Ni3Ge2 (Pmmn) by DFT-r2SCAN -> density 8.57 g/cm^3, energy above the convex hull of competing phases 25 meV/atom, atomisation energy per atom 4.59 eV atom⁻¹, Fermi-level density of states 0.43 per eV per atom
TaCu3Po4 (Pc) by DFT-r2SCAN -> density 9.17 g/cm^3, energy above the convex hull of competing phases 273 meV/atom, atomisation energy per atom 3.34 eV atom⁻¹, Fermi-level density of states 0.48 per eV per atom
Cu5LiCs2Se6 (P42/nnm) by DFT-PBEsol -> density 5.62 g/cm^3, energy above the convex hull of competing phases 20 meV/atom, Fermi-level density of states 0.66 per eV per atom
Hf4CN3 (I4/mmm) by DFT-r2SCAN -> density 13.49 g/cm^3, energy above the convex hull of competing phases 4 meV/atom, atomisation energy per atom 7.67 eV atom⁻¹, Fermi-level density of states 0.24 per eV per atom
Ni3NaO6 (C2/m) by r²SCAN+U -> density 4.27 g/cm^3, energy above the convex hull of competing phases 21 meV/atom
HfCs2O3 (Cmcm) by DFT-r2SCAN -> density 6.33 g/cm^3, energy above the convex hull of competing phases -71 meV/atom, atomisation energy per atom 5.40 eV atom⁻¹
Nb3NiBiPb3O13 (P1) by DFT-r2SCAN -> density 7.63 g/cm^3, energy above the convex hull of competing phases 29 meV/atom, atomisation energy per atom 5.53 eV atom⁻¹
ordered W0.5Mo0.5S2 (P-6m2) by r²SCAN+rVV10 -> density 5.73 g/cm^3, energy above the convex hull of competing phases 24 meV/atom, atomisation energy per atom 5.38 eV atom⁻¹
MnPbSBr2 (Pnma) by r²SCAN+U+rVV10 -> density 5.75 g/cm^3, energy above the convex hull of competing phases 42 meV/atom
NaSmW2O8 (I-4) by DFT-r2SCAN -> density 7.08 g/cm^3, energy above the convex hull of competing phases -35 meV/atom
strontium orthostannate (Pbam) by DFT-r2SCAN -> density 5.73 g/cm^3, energy above the convex hull of competing phases 35 meV/atom, atomisation energy per atom 5.19 eV atom⁻¹
LaHS (P-6m2) by DFT-r2SCAN -> density 5.17 g/cm^3, energy above the convex hull of competing phases 44 meV/atom, atomisation energy per atom 4.88 eV atom⁻¹